Calculated properties

crystal  case  functional  remark  shortest bond length Ga-O [Å]  longest bond length Ga-O [Å]  bond length Ga-N (to the adsorbate) [Å]
amorphous InGaZnO₄ with 6.9 OH groups/nm²  surface Ga atom (bonded to 3 O, and to N of the adsorbate; 1.1 Å below the adsorbate-free surface's top heavy atom) beside the adsorbed product of the step O-Zr(C5H5)(NMe2)2* + H2O → O-Zr(C5H5)(NMe2)(OH)* + HNMe2 (earlier: ZrCp(NMe2)3 binds at O-H and loses NMe2 as HNMe2), adsorbed at a surface density of 0.86 × 10¹⁴ per cm²  r2SCAN+rVV10  one small patch, and a learned potential made the glass; the surface is metastable, as it has a lower form; the product may have lower forms  1.83  1.89  1.96